DFT results

Task: estimate the r²SCAN+rVV10 result for Si3Ge (110) [diamond structure (100)]/Ag2ZnSnS4 (001).
Answer: work of separation 1.73 J/m², shortest distance across 2.16 Å and interface dipole 0.345 eV

Task: estimate the r²SCAN+rVV10 with HSE06 band edges result for a Ni3N (11-21)/CuBSe2 (101) stack (remark: this method failed a lab check: a barrier's change between two metals on one substrate).
Answer: electron barrier 1.58 eV and hole barrier 0.763 eV

Q: What does r²SCAN+rVV10 give for Y2Si2O7 (110)/ZnTe (110)?
A: The work of separation is 0.382 J/m², the shortest distance across is 2.01 Å and the interface dipole is -0.905 eV.

Task: estimate the r²SCAN+rVV10 result for Pb (110)/Sb2Se3 (100) (remark: this method failed a lab check: work of separation).
Answer: work of separation 0.363 J/m²